Computed values

Crystal, Symmetry, Method, Result
Cs₂BiH, Pnma, r2SCAN, ρ_calc 4.47 g/cc; formation energy ΔEcp relative to the most competing phases -6 meV per atom
RaPtO₂, Cmcm, r2SCAN, heat of formation -1.7 eV atom⁻¹